Formula; Space group; Case; Theory; Remark; Result
monoclinic HfGe2O6; C2/c; -; r2SCAN; -; largest ωLO among the polar modes 996 cm-1
monoclinic Y4N2SeS2; C2/m; holes; HSE06 + spin-orbit coupling; -; "maximum power factor divided by relaxation time at 300 K 6.0 ×10¹⁰ W/(m K² s); maximum power factor divided by relaxation time at 600 K 17 ×10¹⁰ W/(m K² s); maximum power factor divided by relaxation time at 900 K 26 ×10¹⁰ W/(m K² s)"
MgSe; R3m; at 300 K; r2SCAN+rVV10; -; "κL along a in a single 100 nm grain 10 W/(m K); phonon thermal conductivity in the b direction inside one 100 nm grain 10 W/(m K); c-axis κph within one 100 nm crystallite 9.3 W/(m K)"
orthorhombic In2Ba; Imma; -; r2SCAN + spin-orbit coupling; The undoped crystal's own electrons and holes change the coefficient by 10 μV/K or more up to 10²¹ per cm³ at 300 K, up to 10²¹ at 600 K and up to 10²¹ at 900 K, and the second set's often at heavier doping and lower temperature too. Those values hang on the overlap, and on giving electrons and holes the same relaxation time. r2SCAN can close a real gap. HSE06 gives these bands no gap; "undoped Seebeck coefficient α at 300 K (scattering rate ∝ DOS) -10 μV K⁻¹; undoped Seebeck coefficient α at 600 K (scattering rate ∝ DOS) -15 μV K⁻¹; undoped Seebeck coefficient α at 900 K (scattering rate ∝ DOS) -10 μV K⁻¹"
cubic Sr3GeO5; P-43m; -; r2SCAN; -; "NLO coefficient d_powder 3.02 pm/V; largest nonlinear optical coefficient d with fundamental and second harmonic polarised in the same direction 4.13 pm/V; refractive index n 1.792; Miller's ratio 0.279 pm/V"
BaAgSeF; P4/nmm; -; r2SCAN; -; "mean coefficient of linear thermal expansion at 100 K 17.2 ×10⁻⁶ K⁻¹; mean coefficient of linear thermal expansion at 200 K 20.0 ×10⁻⁶ K⁻¹; mean coefficient of linear thermal expansion at 300 K 21.0 ×10⁻⁶ K⁻¹; mean coefficient of linear thermal expansion at 400 K 22.0 ×10⁻⁶ K⁻¹; mean coefficient of linear thermal expansion at 500 K 22.0 ×10⁻⁶ K⁻¹; mean coefficient of linear thermal expansion at 700 K 22.0 ×10⁻⁶ K⁻¹"
monoclinic In2BaO4; P2_1/c; n-type carriers; r2SCAN + spin-orbit coupling; -; "absolute Seebeck coefficient S(T = 300 K) at doping level N = 1e+18 cm⁻³ -334 μV K⁻¹; absolute Seebeck coefficient S(T = 300 K) at doping level N = 1e+19 cm⁻³ -152 μV K⁻¹; absolute Seebeck coefficient S(T = 300 K) at doping level N = 1e+20 cm⁻³ -42 μV K⁻¹"
triclinic TaLu3O7; P-1; holes; r2SCAN + spin-orbit coupling; -; "maximum power factor divided by relaxation time at 300 K 7.2 ×10¹⁰ W/(m K² s); maximum power factor divided by relaxation time at 600 K 9.2 ×10¹⁰ W/(m K² s); maximum power factor divided by relaxation time at 900 K 9.2 ×10¹⁰ W/(m K² s)"
hexagonal PdLaP; P6_3/mmc; -; r2SCAN; -; "La root mean square displacement (1D RMSD) at 0 K 0.036 Å; Pd root mean square displacement (1D RMSD) at 0 K 0.040 Å; P root mean square displacement (1D RMSD) at 0 K 0.052 Å"
BaAuGe3; I4mm; -; PBEsol + spin-orbit coupling; -; "Drude plasma energy 4.8 eV; square root of the mean-square Fermi velocity 0.88 ×10⁶ m/s; density of states at the Fermi level for both spins 0.25 per eV per atom; λep 0.36; electron–phonon transport coupling constant λtr 0.37; phonon energy at 50% of the integrated transport EPC strength λtr 13 meV"
cubic Cu7Ge; Fm-3m; -; r2SCAN; -; "λep 0.21; relative contribution of the three lowest phonon branches to λ 25 %; critical temperature for superconductivity 0.00 K; anisotropic Tc 0.00 K; phonon-enhanced Sommerfeld coefficient 5.2 mJ/(K² mol of formula units); density of states at the Fermi level for both spins 0.23 per eV per atom"
monoclinic SeS2; C2; -; HSE06; -; "high-frequency dielectric constant ε∞ 5.36; refractive index n 2.31; birefringence Δn 0.939; sub-bandgap reflectance 0.157; electronic polarizability 11.5 Å³ per formula unit"
AgAlO2; P63/mmc; at 600 K; r2SCAN; -; "phonon thermal conductivity (κph) 18 W/(m K); isotope-pure lattice thermal conductivity (LTC) 18 W/(m K); phonon thermal conductivity for a grain size of 100 nm 14 W/(m K); lattice heat diffusivity 5.3 mm²/s; heat capacity at constant volume (Cv) 3.45 MJ/(m³ K); heat-capacity-weighted anharmonic phonon linewidth as a percentage of frequency 2.1"
orthorhombic MnKO4; Pnma; holes; r2SCAN + spin-orbit coupling; The holes are so heavy that they may hop rather than move in bands, which the calculation assumes; "absolute Seebeck coefficient S(T = 300 K) at doping level N = 1e+18 cm⁻³ 740 μV K⁻¹; absolute Seebeck coefficient S(T = 300 K) at doping level N = 1e+19 cm⁻³ 542 μV K⁻¹; absolute Seebeck coefficient S(T = 300 K) at doping level N = 1e+20 cm⁻³ 344 μV K⁻¹; absolute Seebeck coefficient S(T = 300 K) at doping level N = 1e+21 cm⁻³ 152 μV K⁻¹"
orthorhombic TlPO4; Cmcm; n-type carriers; HSE06 + spin-orbit coupling; -; "absolute Seebeck coefficient S(T = 600 K) at doping level N = 1e+18 cm⁻³ -446 μV K⁻¹; absolute Seebeck coefficient S(T = 600 K) at doping level N = 1e+19 cm⁻³ -252 μV K⁻¹; absolute Seebeck coefficient S(T = 600 K) at doping level N = 1e+20 cm⁻³ -93 μV K⁻¹"
Ba6N3HCl2; P-3m1; -; r2SCAN+rVV10; -; "lattice vibrational free energy at 50 K 31 meV atom⁻¹; lattice vibrational free energy at 100 K 26 meV atom⁻¹; lattice vibrational free energy at 200 K 2 meV atom⁻¹; lattice vibrational free energy at 298 K -31 meV atom⁻¹; lattice vibrational free energy at 600 K -177 meV atom⁻¹; lattice vibrational free energy at 1000 K -430 meV atom⁻¹"